DFT results

## Sn2Au5Sb2 (C2/m, no. 12), neutral Sn-on-Sb antisite (SnSb), vs. pure elements, 27 atoms/cell
r²SCAN+SOC results
remark: doubtful: it includes the strain energy of another functional's geometry
formation energy: -0.34 eV

## Ag3AsS4 (I-42m, no. 121), (100) surface, slab thickness = 14.1 Å
HSE06 results
specific surface energy: 0.28 J/m²

## InAlCuAgTe4 (I-4, no. 82)
r2SCAN results
Debye temperature (elastic): 199.4 K

## Ir3Fe (Pm-3m, no. 221)
r2SCAN results
cell parameter a: 3.811 Å
measured: a = 3.792 Å (chengdeite)

## MgBa5 (P4/mmm, no. 123)
PBEsol results
mean atomic volume: 52.2 A^3/atom

## CoRu4Hf5 (P4/mmm, no. 123), (110) surface, slab thickness = 9.1 Å
r2SCAN results
WF: 4.40 eV

## Ag3TaSSe3 (R3m), neutral Ag interstitial, 32-atom cell, from the pure elements
r2SCAN results
formation energy: 1.60 eV

## AlGaInB2Sb5 (Cm, no. 8)
r2SCAN results
mass density: 5.506 g/cm^3
average distance from each atom to its closest neighbor: 2.436 Å
cell parameter a: 21.50 Å
lattice parameter b: 4.108 Å
length of lattice vector c: 5.982 Å
β angle of the conventional unit cell: 106.1 °